According to PBEsol ΔSCF on r2SCAN+rVV10 geometries, an N atom (in Cl4H2NSi2; bonded to 2 H and Si; accepting an H bond from O, donating an H bond to O) of the adsorbed product of the step O-Si(SiCl3)Cl2* + NH3 → O-Si(SiCl3)Cl(NH2)* + HCl (earlier: Si2Cl6 binds at O-H and loses Cl as HCl; SiCl3 = trichlorosilyl) on α-cristobalite SiO2(101) with 4.9 single silanols per nm² (coverage 0.61 per nm²) (remark: not checked against measurements; the product may have lower forms) has a N 1s chemical shift referenced to the nitrogen atom bonded to 3 H in the free NH3 molecule of -0.61 eV.